Computed values

near-interfacial O vacancy in the Al2O3/InP(001) heterostructure (In-terminated substrate), 1.1 Å into the amorphous Al2O3 from interface 1, the upper cation-terminated (001) face of InP against Al2O3, at a site bonded to 2 Al + 1 In / TASK (remark: one site in one model; a lower structure may be missing; the same calculation in HSE06 missed its lab check) / transition level above valence band of InP (+2/+1) 0.80 eV